Simulation summary

| Formula | Symmetry | System | Method | Result |
|---|---|---|---|---|
| niobium silicide (Nb<sub>3</sub>Si<sub>2</sub>) | P4/mbm, #127 | biaxially strained by -1.6% in the (100) plane | r2SCAN meta-GGA | density of states within about 0.2 eV of the Fermi level 0.628 states/eV per atom; energy relative to the unstrained cell 9.647 meV/atom; mean in-plane stress, positive in tension -6.101 GPa |
| Ti<sub>2</sub>Pt<sub>2</sub>Se<sub>7</sub>Te | P3m1, #156 | keeping the Zr<sub>2</sub>Pt<sub>2</sub>Se<sub>7</sub>Te lattice | rev-vdW-DF2 | mean distance to the nearest neighbour 2.597 Å; mean distance from the Ti site to its 6 nearest neighbours 2.625 Å |
| C<sub>8</sub>H<sub>12</sub>O<sub>4</sub> | P-1, #2 | under 4 GPa | HSE06+D3(BJ) | calculated band gap 4.90 eV |
| potassium aluminum indium antimonide (K<sub>2</sub>AlInSb<sub>2</sub>) | Cm, #8 | - | DFT-LDA | formation energy -0.37 eV/atom |